IrSi (iridium monosilicide) (space group No. 62), random vacancies on the Si sublattice, 6.0 per 100 lattice sites, or 12% of the Si sites by r2SCAN on PBEsol geometries (remark: a cell changed shape, which a film might not allow) -> approximate Si share of the projected DOS at the Fermi level 11 %, approximate Ir share of the projected DOS at the Fermi level 89 %
bare Ru(0001), reaction CoCp(CO)2 → C7H4CoO2* + H* (by C-H scission; CoCp(CO)2 = dicarbonyl(cyclopentadienyl)cobalt) at a full inhibitor layer of butanethiol (bound by BuSH → C4H9S* + ½ H2; 5.7 per nm²), 1.57 nm² cell, gas at 10 Pa by transition-state theory on optB88-vdW//r2SCAN+rVV10 (remark: not checked against measurements; a higher saddle may lie on the way; an unconfirmed saddle; assumes that the H is carried off; the inhibitors move aside, over an unknown barrier; with estimated vibrations) -> log10(net TOF / s⁻¹) at 150 °C, without competing reactions -33.9, log10(net TOF / s⁻¹) at 250 °C, without competing reactions -27.8, log10(net TOF / s⁻¹) at 350 °C, without competing reactions -23.5